DFT results

Within r2SCAN+rVV10, the reaction O-Ti(OtBu)3* + H2O → O-Ti(OH)(OtBu)2* + tBuOH (co-reactant's ligand exchange; following O-H* + Ti(OtBu)4 → O-Ti(OtBu)3* + tBuOH; the grafted Ti is bonded to one O of the surface) on α-cristobalite SiO$_2$(101) slab with 4.9 single Si–OH groups per square nanometer of surface (1.63 nm² cell) (remark: charges from the smooth valence density) is found to have an AIM charge of the reacting Ti atom in the transition structure of 2.30 e.

the oxygen vacancy with an added hydrogen atom near the interface of orthorhombic Hf$_{0.5}$Zr$_{0.5}$O$_2$(100) deposited on amorphous Al$_2$O$_3$ (0.7 Å into the amorphous Al2O3 from interface 1) was studied in HISS (remark: one site in one model; the passivant doesn't stay bonded at the defect; its depth differs with its charge; the same calculation in HSE06 missed its lab check), where its E(+3/+1) − E$_v$, orthorhombic Hf$_{0.5}$Zr$_{0.5}$O$_2$ equals 3.42 eV.